Calculations on the (11-20) wurtzite CdS surface in #186 (d_slab = 4.1 Å) with GGA-PBE (remark: doubtful: it includes the strain energy of another functional's geometry) yield a surface energy of 0.36 J/m². With GGA-PBE, we obtain for the (11-20) surface of CdHgTe2 in R3m (7.1 Å film) a surface energy of 0.17 J/m². With GGA-PBE, we obtain for the (0001) surface of β-MoSi2 in P6222 (6.6 Å film) a surface energy of 2.05 J/m². With GGA-PBE, we obtain for the (111) cubic SrF2 surface in #225 (d_slab = 16.9 Å) a surface energy of 0.34 J/m². In experiments on the (111) surface of SrF2 (Fm-3m), the surface energy is 0.42 J/m² (single crystal, (111) face, cleavage). Calculations on the (11-20) CdZnSeTe surface in #160 (d_slab = 6.6 Å) with SevenNet-l3i5 (machine-learned potential) yield a surface energy of 0.27 J/m². Calculations on the (001) CoPdSi2 surface in #4 (d_slab = 13.8 Å) with DFT-LDA (remark: doubtful: it includes the strain energy of another functional's geometry) yield a surface energy of 1.75 J/m². Calculations on the (001) SrNiO2 surface in #63 (d_slab = 7.4 Å) with rigid-ion Morse (force field) yield a surface energy of 1.04 J/m². With r2SCAN+SOC, we obtain for the (11-20) ZnSiSb2 surface in #160 (d_slab = 6.4 Å) (remark: doubtful: it includes the strain energy of another functional's geometry) a surface energy of 0.44 J/m². With EAM (force field), we obtain for the (11-20) hexagonal close-packed Al surface (d_slab = 15.8 Å) a surface energy of 0.98 J/m². As measured, Al (Fm-3m) has a mean surface energy of 1.14 J/m² (in ultra high vacuum or helium). With PBEsol+D3(BJ), we obtain for the (100) monoclinic InGaO3 surface in #12 (d_slab = 12.9 Å) (remark: doubtful: it includes the strain energy of another functional's geometry) a surface energy of 0.86 J/m². With SevenNet-0 (machine-learned potential), we obtain for the (100) η2-AlCu surface (d_slab = 4.0 Å) a surface energy of 1.11 J/m². Calculations on the (010) CoPtNiAl3 surface in #38 (d_slab = 8.2 Å) with SevenNet-l3i5 (machine-learned potential) yield a surface energy of 1.22 J/m². Calculations on the (110) antifluorite Na2Se surface (d_slab = 14.5 Å) with GGA-PBE yield a surface energy of 0.34 J/m². Calculations on the (11-20) CuPt-ordered In2AsSb surface (d_slab = 4.5 Å) with r²SCAN (remark: doubtful: it includes the strain energy of another functional's geometry) yield a surface energy of 0.39 J/m². Calculations on the (100) YSc4N5 surface in #12 (d_slab = 9.3 Å) with GGA-PBEsol yield a surface energy of 3.04 J/m². Calculations on the (110) TiWRu2 surface in #123 (d_slab = 8.4 Å) with GGA-PBE yield a surface energy of 2.40 J/m².